First-principles data

| crystal | system | theory | remark | electron affinity (from the bulk band edge, face with the higher vacuum level) [eV] | electron affinity (from the bulk band edge, face with the lower vacuum level) [eV] |
|---|---|---|---|---|---|
| a free-standing (010) film of 6 cation layers cut from non-polar orthorhombic (Pbcn) HfO2 | indexed on a 4.9 × 5.7 × 5.2 Å cell, with 2 H2O taken up on each face per 25 Å² cell | r2SCAN+rVV10 | not checked against measurements; it may have no barrier to the lower form; sensitive to the arrangement of H; only metastable; the k-mesh can miss a band edge | 1.38 | 1.35 |